{"formula": "SnPtS2Te2", "sg": "Imm2", "case": "(010) surface, 7.8 Å film", "xc": "N12", "ionization potential [eV]": 4.84}
{"formula": "rhombohedral CuPtF6(10-10)", "sg": "R-3, no. 148", "case": "film 7.2 angstroms in thickness", "xc": "DFT (r2SCAN)", "ionization potential [eV]": 8.41}
{"formula": "tetragonal SrAgBi(001)", "sg": "P4/nmm, no. 129", "case": "film 15.0 angstroms in thickness", "xc": "TASK", "ionization potential [eV]": 1.83}
{"formula": "CsNaCd2Sb2", "sg": "P-3m1", "case": "(11-20) surface, 7.3 Å film", "xc": "r2SCAN+D3(BJ)-ATM", "ionization potential [eV]": 3.65}